Simulation summary

transition-state theory on rev-vdW-DF2//r2SCAN+rVV10 predicts that the reaction [C6H6N]* + HfCl4 → Cl* + [C6H6N]HfCl3 at a full inhibitor layer of aniline (bound by aniline + NH2* → C6H6N* + NH3; 3.8 per nm²) on aminated m-HfO2(001) (3.8 μ-NH2 and 3.8 μ-OH per nm²) (surface cell area 1.06 nm², p = 10 Pa) (remark: not checked against measurements; in the adsorbed product the ligand only bridges to the surface; no saddle was found; the products lie above the transition state; the slab has a lower form; with estimated vibrations) has a log₁₀ of the net reaction rate per surface site (s⁻¹) at 150 °C, side reactions ignored of -6.8, a log₁₀ of the net reaction rate per surface site (s⁻¹) at 250 °C, side reactions ignored of -4.5 and a log₁₀ of the net reaction rate per surface site (s⁻¹) at 350 °C, side reactions ignored of -2.9.
transition-state theory on r2SCAN+rVV10 gives the reaction MoO2(acac)2 → C10H13MoO6* + H* (by C-H scission; MoO2(acac)2 = bis(acetylacetonato)dioxomolybdenum) at a full inhibitor layer of (dimethylamino)trimethylsilane (bound by SiMe3(NMe2) → SiC5H14N* + ½ H2; 2.0 per nm²) on clean (110) facet of W (surface cell area 1.48 nm², p = 10 Pa) (remark: not checked against measurements; assumes that the H is carried off; with estimated vibrations) a log₁₀ of the net reaction rate per surface site (s⁻¹) at 150 °C, side reactions ignored of -20.0, a log₁₀ of the net reaction rate per surface site (s⁻¹) at 250 °C, side reactions ignored of -13.7 and a log₁₀ of the net reaction rate per surface site (s⁻¹) at 350 °C, side reactions ignored of -9.4.
transition-state theory on rev-vdW-DF2//r2SCAN+rVV10 predicts that the reaction [C8H18O3P]* + Ru(tmm)(CO)3 → [C8H18O3P]Ru(tmm)(CO)2* + CO (Ru(tmm)(CO)3 = tricarbonyl(trimethylenemethane)ruthenium) at a full inhibitor layer of octylphosphonic acid (bound by OctPO3H2 + OH* → PC8H18O3* + H2O; 4.1 per nm²) on OH-terminated amorphous SiO2 (4.1 OH nm⁻²) (surface cell area 1.45 nm², p = 10 Pa) (remark: not checked against measurements; from a constrained structure, not a true saddle; one patch of a glass that a learned potential made; the final products' energy is unknown; the slab has a lower form; with estimated vibrations) has a log₁₀ of the net reaction rate per surface site (s⁻¹) at 150 °C, side reactions ignored of -49.7, a log₁₀ of the net reaction rate per surface site (s⁻¹) at 250 °C, side reactions ignored of -40.6 and a log₁₀ of the net reaction rate per surface site (s⁻¹) at 350 °C, side reactions ignored of -34.3.
transition-state theory on rev-vdW-DF2//r2SCAN+rVV10 predicts that the reaction [C2H4S2]H* + MoO2Cl2 → [C2H4S2]MoO2Cl* + HCl at a full inhibitor layer of 1,2-ethanedithiol (bound by ethanedithiol → C2H5S2* + ½ H2; 3.4 per nm²) on clean TiN(100) (surface cell area 1.78 nm², p = 10 Pa) (remark: not checked against measurements; a higher saddle may lie on the way; an unconfirmed saddle; the reference layer relaxed to a lower form; with estimated vibrations) has a log₁₀ of the net reaction rate per surface site (s⁻¹) at 250 °C, side reactions ignored of 2.7, a log₁₀ of the net reaction rate per surface site (s⁻¹) at 400 °C, side reactions ignored of 3.1 and a log₁₀ of the net reaction rate per surface site (s⁻¹) at 550 °C, side reactions ignored of 2.7.
transition-state theory on r2SCAN+rVV10 gives the reaction O-H* + Mo(C6H6)2 → O-Mo(C6H6)(C6H6·H)* on native oxide of molybdenum, modeled as amorphous MoO3 with 4.1 OH per nm² (surface cell area 1.46 nm², p = 10 Pa) (remark: this method missed its lab check on sticking probabilities; a higher saddle may lie on the way; a lower path may exist; a structure isn't fully relaxed; an unconfirmed saddle; an upper limit; one patch of a glass that a learned potential made; the product can fall back, so it assumes a further step that takes 1 s; with estimated vibrations) a log₁₀ of the net reaction rate per surface site (s⁻¹) at 150 °C, side reactions ignored of -2.8, a log₁₀ of the net reaction rate per surface site (s⁻¹) at 250 °C, side reactions ignored of -2.0, a log₁₀ of the net reaction rate per surface site (s⁻¹) at 350 °C, side reactions ignored of -1.5 and a log₁₀ of the net reaction rate per surface site (s⁻¹) at 450 °C, side reactions ignored of -1.1.
transition-state theory on optB88-vdW//r2SCAN+rVV10 predicts that the reaction Ru(chd)(CO)3 → Ru(CO)3* + chd* (Ru(chd)(CO)3 = tricarbonyl(1,3-cyclohexadiene)ruthenium) at a full inhibitor layer of pyridine (bound by pyridine → C5H4N* + ½ H2; 4.7 per nm²) on bare Cu(111) (1.48 nm² cell, gas at 10 Pa) (remark: not checked against measurements; a surface atom is drawn up, over an unknown barrier; from a constrained structure, not a true saddle; the final products' energy is unknown; with estimated vibrations) has a log₁₀ of the net reaction rate per surface site (s⁻¹) at 150 °C, side reactions ignored of -33.0, a log₁₀ of the net reaction rate per surface site (s⁻¹) at 250 °C, side reactions ignored of -26.7 and a log₁₀ of the net reaction rate per surface site (s⁻¹) at 350 °C, side reactions ignored of -22.4.
transition-state theory on optB88-vdW//r2SCAN+rVV10 predicts that the reaction Mo(NMe2)3* + H2 → MoH(NMe2)2* + HNMe2 on amorphous WO3 with 4.1 OH per nm² (a model of tungsten's native oxide), carrying the product of O-H* + Mo(NMe2)4 → O-Mo(NMe2)3* + HNMe2 (surface cell area 1.46 nm², p = 10 Pa) (remark: not checked against measurements; one patch of a glass that a learned potential made; the precursor's own reaction is doubtful) has a log₁₀ of the net reaction rate per surface site (s⁻¹) at 150 °C, side reactions ignored of -9.1, a log₁₀ of the net reaction rate per surface site (s⁻¹) at 250 °C, side reactions ignored of -6.9, a log₁₀ of the net reaction rate per surface site (s⁻¹) at 350 °C, side reactions ignored of -5.4 and a log₁₀ of the net reaction rate per surface site (s⁻¹) at 450 °C, side reactions ignored of -4.3.
transition-state theory on HSE06-D3(BJ)//r2SCAN+rVV10 predicts that the reaction O-H* + TiCl4 → O-TiCl3* + HCl at a full inhibitor layer of acetylacetone (enol) (bound by Hacac + OH* → C5H7O2* + H2O; 2.0 per nm²), less one molecule per cell, on OH-terminated amorphous TiO2 (4.1 OH nm⁻²) (surface cell area 1.46 nm², p = 10 Pa) (remark: not checked against measurements; one patch of a glass that a learned potential made; with estimated vibrations) has a log₁₀ of the net reaction rate per surface site (s⁻¹) at 150 °C, side reactions ignored of 4.3, a log₁₀ of the net reaction rate per surface site (s⁻¹) at 250 °C, side reactions ignored of 4.2 and a log₁₀ of the net reaction rate per surface site (s⁻¹) at 350 °C, side reactions ignored of 4.2.
transition-state theory on HSE06-D3(BJ)//r2SCAN+rVV10 predicts that the reaction O-H* + MoCl5 → O-MoCl4* + HCl on rutile SnO2(110) with 4.7 nm⁻² terminal OH and 4.7 nm⁻² bridging OH (surface cell area 1.29 nm², p = 10 Pa) (remark: r2SCAN+rVV10 missed its lab check on sticking probabilities; includes a surface proton's move; other bonds change too; sensitive to the slab's thickness; the saddle may be that of another motion) has a log₁₀ of the net reaction rate per surface site (s⁻¹) at 150 °C, side reactions ignored of 4.1, a log₁₀ of the net reaction rate per surface site (s⁻¹) at 250 °C, side reactions ignored of 4.1, a log₁₀ of the net reaction rate per surface site (s⁻¹) at 350 °C, side reactions ignored of 4.1 and a log₁₀ of the net reaction rate per surface site (s⁻¹) at 450 °C, side reactions ignored of 4.1.
transition-state theory on optB88-vdW//r2SCAN+rVV10 predicts that the reaction C3H4F3S* → C3H3F3 + SH* at a full inhibitor layer of CF3C2H4SH (bound by CF3C2H4SH → C3H4SF3* + ½ H2; 5.7 per nm²) on clean (0001) facet of Ru (cell footprint 1.57 nm²) (remark: r2SCAN+rVV10 missed its lab check on layers' densities and losses; the loss may only thin the layer; with estimated vibrations) has a log₁₀ of the net reaction rate per surface site (s⁻¹) at 150 °C, side reactions ignored of -8.9, a log₁₀ of the net reaction rate per surface site (s⁻¹) at 250 °C, side reactions ignored of -4.7, a log₁₀ of the net reaction rate per surface site (s⁻¹) at 350 °C, side reactions ignored of -1.8 and a log₁₀ of the net reaction rate per surface site (s⁻¹) at 450 °C, side reactions ignored of 0.3.
transition-state theory on rev-vdW-DF2//r2SCAN+rVV10 predicts that the reaction [C6H6N]* + MoCl5 → Cl* + [C6H6N]MoCl4 at a full inhibitor layer of aniline (bound by aniline + OH* → C6H6N* + H2O; 3.3 per nm²) on hydroxylated hexagonal La2O3(0001), with 10.0 OH per nm² (1.20 nm² cell, gas at 10 Pa) (remark: not checked against measurements; from a constrained structure, not a true saddle; other bonds change too; the adsorbed precursor is ionized, so this holds only at about one per cell; the constraint may raise the top; the slab has a lower form; the surface has many forms, and lower ones may exist; with estimated vibrations) has a log₁₀ of the net reaction rate per surface site (s⁻¹) at 250 °C, side reactions ignored of 2.0, a log₁₀ of the net reaction rate per surface site (s⁻¹) at 400 °C, side reactions ignored of 1.2 and a log₁₀ of the net reaction rate per surface site (s⁻¹) at 550 °C, side reactions ignored of 0.7.
transition-state theory on rev-vdW-DF2//r2SCAN+rVV10 predicts that the reaction MoCl5 → MoCl4* + Cl* at a full inhibitor layer of (dimethylamino)dimethyl(octyl)silane (bound by SiMe2(nOct)(NMe2) → SiC12H28N* + ½ H2; 2.6 per nm²) on clean (110) facet of Mo (surface cell area 1.54 nm², p = 10 Pa) (remark: not checked against measurements; a product has no bond to the surface, and might desorb; each molecule is taken to wait as the bound ion; from a constrained structure, not a true saddle; the adsorbed precursor is ionized, so this holds only at about one per cell; the product can fall back, so it assumes a further step that takes 1 s; with estimated vibrations) has a log₁₀ of the net reaction rate per surface site (s⁻¹) at 250 °C, side reactions ignored of -3.4, a log₁₀ of the net reaction rate per surface site (s⁻¹) at 400 °C, side reactions ignored of 0.0 and a log₁₀ of the net reaction rate per surface site (s⁻¹) at 550 °C, side reactions ignored of -0.4.
transition-state theory on optB88-vdW//r2SCAN+rVV10 gives the reaction O-H* + MoO2Cl2 → O-MoO2Cl* + HCl at a full inhibitor layer of octylphosphonic acid (bound by OctPO3H2 → OctPO3H2*; 4.5 per nm²) on OH-terminated amorphous Al2O3 (7.2 OH nm⁻²) (surface cell area 1.11 nm², p = 10 Pa) (remark: not checked against measurements; an unconfirmed saddle; one patch of a glass that a learned potential made; the reference layer relaxed to a lower form; the slab has a lower form; with estimated vibrations) a log₁₀ of the net reaction rate per surface site (s⁻¹) at 250 °C, side reactions ignored of -20.3, a log₁₀ of the net reaction rate per surface site (s⁻¹) at 400 °C, side reactions ignored of -15.5 and a log₁₀ of the net reaction rate per surface site (s⁻¹) at 550 °C, side reactions ignored of -12.6.
transition-state theory on HSE06-D3(BJ)//r2SCAN+rVV10 predicts that the reaction Cl* + RuO4 → RuO4Cl* (bound by one of its O in the place of that Cl) on β-Si3N4(0001) with 6.0 Cl and 6.0 NH per nm² (1.50 nm² cell, gas at 10 Pa) (remark: r2SCAN+rVV10 missed its lab check on sticking probabilities; a lower path may exist; its electronic state is in doubt; the product can fall back, so it assumes a further step that takes 1 s) has a log₁₀ of the net reaction rate per surface site (s⁻¹) at 150 °C, side reactions ignored of -19.9, a log₁₀ of the net reaction rate per surface site (s⁻¹) at 250 °C, side reactions ignored of -16.1, a log₁₀ of the net reaction rate per surface site (s⁻¹) at 350 °C, side reactions ignored of -14.5 and a log₁₀ of the net reaction rate per surface site (s⁻¹) at 450 °C, side reactions ignored of -14.1.